crystal; symmetry; theory; absolute difference between majority- and minority-spin VBM energies [eV]; CBM offset between the two spin channels [eV]
Fe11Ti5O24; P1; r2SCAN+U; 1.10; 0.35
Ba3Ca3Mn2N8; P212121; r²SCAN; 1.31; 0.45
La2NiInO6; P2_1/c; r2SCAN+U; 0.72; 1.55
Ca2CuRuO6; P2_1/c; r2SCAN+U; 0.73; 0.72
Cs3Ac2NpTe6; C2/m; r2SCAN+rVV10; 0.70; 0.12
Li2YbVF8; I-4; r2SCAN+U; 1.84; 3.48
AgPuF5; C2/c; r2SCAN+U; 0.06; 1.08
K2Li2USe4; C2/m; r2SCAN+rVV10; 1.35; 0.88
AmI2 (americium(II) iodide); P2_1/c; r2SCAN+rVV10; 2.36; 0.85
NpTi2O6; C2/m; r2SCAN+U; 1.42; 0.47
Sr3Co3O8; Cm; r2SCAN+U; 0.22; 0.60
RbIn2NpCl6; R3; r2SCAN+U; 0.79; 0.36
K3Ca2PuO6; C2/m; r2SCAN+U; 0.78; 0.41
MgZnMn2O6; R3; r2SCAN+U; 0.38; 0.70
O3-potassium chromium disulfide; -; r²SCAN; 0.17; 0.28
C6H26As2Mn3N8S6; P-1; r2SCAN+rVV10; 0.44; 0.02
NaBaFeAmO6; F-43m; r2SCAN+U; 0.47; 1.56
Fe15O16; C2/m; r2SCAN+U; 0.10; 0.25
Rb2KMoF6; Fm-3m; r2SCAN+U; 3.29; 0.17
RbSrMnCl5; C2/c; r2SCAN+U+rVV10; 0.70; 0.26
Na3LiCuTeO6; C2; r2SCAN+U; 0.15; 0.77
CsZnNpTe3; Cmcm; r2SCAN+rVV10; 1.04; 0.29
AgCm3SnS7; P6_3; r²SCAN; 0.10; 0.04
CsRb2PuBr6; P2_1/c; r2SCAN+U; 1.12; 1.71